hydroxylated monoclinic HfO2 (-111) facet with 2.3 terminal OH and 2.3 μ-OH groups per nm², surface Hf atom (bonded to 6 O, and to I of the adsorbate; 1.8 Å below the adsorbate-free surface's top heavy atom; one of 2 alike) beside reacted SiI4 (split into I3Si (on Hf and O) and I (on Hf)), 0.76 nm⁻² coverage / r²SCAN ΔSCF on r²SCAN+rVV10 geometries (remark: its lab check passed, but had no case like this; other products may be lower; less sure for a transition metal in a compound) / Hf 4f7/2 CLS relative to the substrate component -0.02 eV / Hf 4f7/2 core-level shift excluding final-state screening, relative to the same line of the substrate 0.06 eV / core-hole screening contribution to the Hf 4f7/2 BE shift relative to the substrate signal -0.08 eV